Calculated properties

| compound | symmetry | functional | electron density of states mass [m_e] | effective density of conduction states at 300 K [per cm³] | distance to the next conduction band [eV] | hole mass [m_e] | hole density of states mass [m_e] | effective density of valence states at 300 K [per cm³] |
|---|---|---|---|---|---|---|---|---|
| monoclinic CsNaAgBr$_{3}$ | P2$_{1}$/m, #11 | r2SCAN+rVV10 | 0.52 | 9.5e+18 | 1.95 | 4.0 | 5.1 | 2.9e+20 |
| monoclinic KSr$_{2}$SbBr$_{8}$ | P2/m, #10 | r2SCAN+rVV10 | 2.3 | 8.7e+19 | 0.51 | 1.6 | 1.9 | 6.3e+19 |